wurtzite Al0.67Sc0.33N with Mg on 4.17% of the cation sites and O on 4.17% of the anion sites, stress-free, one quasi-random Al30Sc16Mg2N46O2 cell
functional: r2SCAN+rVV10
static dielectric tensor component ε11 = ε22 at constant strain (3 ∥ c): 9.31
εzz (static, z ∥ c) at constant strain: 13.75

Ni on Mo's site in free-standing monolayer 2H-MoS2
functional: rev-vdW-DF2
remark: a lower bound, as the guest's own compounds aren't counted; not checked against measurements
formation energy in charge state 0, Mo-rich conditions, with Ni in equilibrium with fcc Ni: 4.57 eV
formation energy in charge state 0, S-rich conditions, with Ni in equilibrium with fcc Ni: 1.90 eV

gaseous TaF3(OH), name: trifluoro(hydroxo)tantalum
functional: r2SCAN-D4//ωB97X-D3(BJ)
remark: not checked against measurements
IP_vert: 8.39 eV
adiabatic ionisation energy: 6.92 eV
VEA: 0.62 eV
AEA: 1.27 eV
vertical detachment energy (VDE) of the anion: 1.95 eV

layered hexagonal (held flat) ZnO with Be on 50% of the cation sites, stress-free, one quasi-random Zn24Be24O48 cell
functional: DFT-LDA
remark: not checked against measurements
total energy difference with respect to the wurtzite phase: 239.7 meV per formula unit

amorphous InGaZnO4 bearing 6.9 OH groups per square nanometer, O atom (in CH4AlO; bonded to H and Al; accepting an H bond from O) of the adsorbed product of the step O-AlMe2* + H2O → O-AlMe(OH)* + CH4 (earlier: AlMe3 monomer binds at O-H and loses Me as CH4), coverage 0.86 × 10¹⁴ cm⁻²
functional: r2SCAN on r2SCAN+rVV10 geometries
remark: one small patch, and a learned potential made the glass; the surface is metastable, as it has a lower form; the product may have lower forms
Bader effective charge of oxygen in the ground state: -1.43 e
Bader charge on core-ionised O, counting the hole's positive charge: -0.84 e
increase in the adsorbate's Bader electron population with the core hole (an overestimate of the charge transfer): 0.15

amorphous TiO2 surface bearing 4.1 OH groups per nm², tricarbonyl(trimethylenemethane)ruthenium adsorbed on a full inhibitor layer of ethanol (bound by EtOH + OH* → C2H5O* + H2O; 4.1 per nm²), 1.46 nm² supercell
functional: transition-state theory on HSE06-D3(BJ)//r2SCAN+rVV10
remark: not checked against measurements; one patch of a glass that a learned potential made; with estimated vibrations
activation energy for molecular desorption from the Arrhenius equation at 250 °C: 0.65 eV
log10(k_des/s⁻¹) for molecular desorption at 150 °C: 9.8
log10(k_des/s⁻¹) for molecular desorption at 250 °C: 11.3
log10(k_des/s⁻¹) for molecular desorption at 350 °C: 12.3

cyclo[CCHCH(O)CHCHCH]* → CHCCHCHCHCHO* on Ru(0001)
functional: optB88-vdW//rev-vdW-DF2
remark: not checked against measurements
energy of reaction with all species adsorbed separately: -0.52 eV

the reaction AlH3Cl* + Cu* → AlH2Cl* + CuH* on Al-terminated θ-CuAl2(001)
functional: harmonic transition-state theory on RPBE//rev-vdW-DF2
remark: the surface itself rearranges; the saddle has no imaginary mode on a rigid slab
log₁₀(k1/s⁻¹), forward step, per site with θ = 1 for each adsorbed reactant, T = 200 °C: 12.1
log₁₀(k1/s⁻¹), forward step, per site with θ = 1 for each adsorbed reactant, T = 300 °C: 12.3
log₁₀(k1/s⁻¹), forward step, per site with θ = 1 for each adsorbed reactant, T = 400 °C: 12.4

isolated neutral B–Te atom pair, lowest state identified, spin-unrestricted SCF
functional: scalar-relativistic r2SCAN
expectation value of S² at a separation of 1 Å: 0.76
expectation value of S² at a separation of 1.1 Å: 0.76
expectation value of S² at a separation of 1.2 Å: 0.76
expectation value of S² at a separation of 1.3 Å: 0.76
expectation value of S² at a separation of 1.4 Å: 0.76
expectation value of S² at a separation of 1.5 Å: 0.77

silicon (Si) (Fd-3m, cubic), sheared along [1-10] on (111), cell otherwise free to relax
functional: r2SCAN meta-GGA
remark: not checked against measurements
engineering shear strain γ at the ideal shear strength: 28 %

amorphous HfO2 surface bearing 6.7 OH groups per nm², reaction iPrOH → OiPr* + H* (by O-H scission; iPrOH = isopropanol), 1.19 nm² slab cell, gas phase at 10 Pa
functional: transition-state theory on optB88-vdW//r2SCAN+rVV10
remark: r2SCAN+rVV10 missed its lab check on sticking probabilities; one patch of a glass that a learned potential made; with estimated vibrations
log10 of the surface reaction rate constant relative to the adsorbed state, k in s⁻¹, T = 250 °C: 8.4

ion-pair production in the gas phase (e + MoCl4 → MoCl3⁺ + Cl⁻ + e)
functional: PBE0-D3(BJ)//ωB97X-D3(BJ)
remark: not checked against measurements
thermodynamic threshold (T = 0 K): 8.88 eV

Si32P4O74 model of phosphosilicate glass with one phosphorus atom per eight silicon atoms, one triplet O2 molecule, most favorable site in one cell, center to nearest glass atom 2.97 Å before insertion, shortest contact after insertion 2.89 Å for O–O, no thermal motion
functional: r2SCAN+rVV10
remark: the glass is a bond-switching model; the search can miss sites where the gas takes an electron or reacts
QTAIM charge of the molecule: -0.01 e
fraction of the free-molecule spin retained on the molecule: 0.99
guest molecule bond length: 1.225 Å
maximum atomic displacement of the glass: 0.24 Å
glass-network distortion energy ΔE_dist: 0.00 eV

gas-phase dissociative ionization e⁻ + NMe → N⁺ + CH3 + 2 e⁻
functional: r2SCAN-D4//ωB97X-D3(BJ)
remark: not checked against measurements
thermodynamic threshold (T = 0 K): 17.94 eV

Si27C18O45H54 model of organosilicate glass (SiCOH) with a methyl-to-silicon ratio of 2:3, one NO molecule, guest stationary in the most stable position of one cell, its centre 2.71 Å from the nearest atom of the empty glass, nearest guest–host pair O–H at 2.61 Å
functional: r2SCAN+rVV10
remark: the glass is a bond-switching model; the search can miss sites where the gas takes an electron or reacts
rigid-host harmonic ω_max of the guest: 1980 cm-1
2nd highest harmonic eigenfrequency of the guest with the glass immobilised: 130 cm-1
3rd highest harmonic frequency of the guest (host atoms fixed): 110 cm-1
ω_harm of the guest (4th highest mode, fixed host): 80 cm-1
ω_harm of the guest (5th highest mode, fixed host): 70 cm-1
ω_harm of the guest (6th highest mode, fixed host): 70 cm-1

(Sr, Si)-codoped w-GaN with Sr on 8.33% and Si on 8.33% of cation sites, unstressed, disorder represented by a single Ga40Sr4Si4N48 quasirandom cell
functional: r2SCAN+rVV10
mass density: 5.781 g cm⁻³
effective frequency of polar phonons polarised perpendicular to c: 518 cm-1
effective polar phonon frequency along the c axis: 471 cm-1

clean Si(001)-2×1, with one P atom in the nearest like top site that isn't bonded to the site, reaction SiH4(g) → SiH3* + H* (dissociative adsorption) at the two atoms of one dimer (bare Si and bare Si), 2.36 nm² cell
functional: rev-vdW-DF2//r2SCAN+rVV10
remark: r2SCAN+rVV10 missed its lab check on barriers
forward reaction barrier from the adsorbed state: 0.30 eV
saddle-point energy relative to the separated reactants: -0.02 eV
reverse barrier: 2.07 eV
overall energy barrier (largest rise from any state to a later one): 0.30 eV

monoclinic zirconia, In_Zr, charge -1, defect conc. 1E20 cm-3, w/o free-carrier scattering
functional: PBEsol (partly with r2SCAN force constants) + T-matrix and Boltzmann transport
remark: the same calculation in r2SCAN missed its lab check on dopants that give free carriers; the host's anharmonic force constants fit less well than usual
average phonon-defect scattering rate at 1.5 THz due to the mass difference only: 0.039 ns⁻¹
average phonon-defect scattering rate at 2 THz due to the mass difference only: 0.14 ns⁻¹
average phonon-defect scattering rate at 3 THz due to the mass difference only: 1.3 ns⁻¹
average phonon-defect scattering rate at 4 THz due to the mass difference only: 4.4 ns⁻¹
average phonon-defect scattering rate at 6 THz due to the mass difference only: 5.2 ns⁻¹
average phonon-defect scattering rate at 8 THz due to the mass difference only: 6.0 ns⁻¹

brookite TiO2 with 3 Hf for Ti in 8 formula units, one quasi-random cell, stress-free
functional: r2SCAN+rVV10
remark: this method missed its lab check; these methods wrongly put other TiO2 phases below rutile; the brookite cell's phonons weren't tested
ΔE vs. rutile: -13.0 meV per formula unit

electron attachment to an isolated SbH2(NCO) molecule with dissociation into neutral SbH2 and the NCO⁻ anion
functional: B2GP-PLYP-D3(BJ)//ωB97X-D3(BJ)
remark: not checked against measurements
thermodynamic threshold (T = 0 K): -0.31 eV

monoclinic (P21/c) ZrO2 with Ge on 6.25% of the cation sites, clamped to the polar phase's (001) plane at -1% biaxial strain, in its own lowest orientation, one quasi-random Zr30Ge2O64 cell
functional: DFT-LDA
remark: not checked against measurements
εr^S (static, mean): 19.2
static εzz at fixed strain, z along the film normal, the long axis along z and the twofold axis normal to z: 16.1
direction-averaged optical permittivity: 5.30
ε_min^S (static, smallest principal value): 15.9
median principal value of the static relative permittivity tensor, constant strain: 20.4
largest principal static dielectric constant at fixed strain: 21.4

the reaction WOF4* + SiI3* → WOF3* + SiFI3* on Si-terminated tetragonal WSi2(112)
functional: optB88-vdW//rev-vdW-DF2
remark: this method puts whole depositions too far uphill
energy of reaction with all species adsorbed separately: -0.87 eV

aqueous cleavage of the Al-O bond of Al(OH)2(H2O)-OAl(OH)2(H2O) (a cluster model of Al2O3) by oxalic acid, 3 additional explicit H₂O, etchant at 1 mol L⁻¹, path starting with binding of the new group at the metal center
functional: ωB97M-V/C-PCM//B3LYP-D4
remark: this method missed its lab check; includes the metal's uptake of water; the metal may hold too few waters; forms with a further bridge, which can be much lower, were left out
complexation free energy at 25 °C (reactant complex minus separated reactants): 6.7 kJ mol⁻¹
free energy of TS1 with respect to the isolated reactants at 25 °C (Al–O formation with 2 H transfers): 10.9 kJ mol⁻¹
ΔG(INT1) at 25 °C relative to separated reactants (scissile bond intact, incoming non-water ligand coordinated to the metal): -46.5 kJ mol⁻¹
Gibbs free energy of the second intermediate (bond intact, new non-water ligand on the metal) relative to the separated reactants at 25 °C: -118.9 kJ mol⁻¹
G(TS3, Al-O breaking) − ΣG(isolated reactants) at 25 °C: -33.5 kJ mol⁻¹
Gibbs energy ΔG of the post-reactive complex relative to the reactants at infinite separation (25 °C): -63.9 kJ mol⁻¹

gallium nitride (GaN), Ga_i, charge +2, spin 1/2, about C3v symmetry, nucleus: N with 4 Ga at 1.93 to 1.95 Å, 5.85 Å from the atom with the most spin, mean of 3 alike
functional: HSE06 hybrid DFT
smallest-magnitude principal value of the ¹⁴N hyperfine tensor: 2.78 MHz
nitrogen-14 hyperfine interaction tensor eigenvalue with the middle absolute value: 2.79 MHz
¹⁴N hyperfine A-tensor eigenvalue with the largest absolute value: 3.92 MHz
core contribution to A_iso(¹⁴N): -0.31 MHz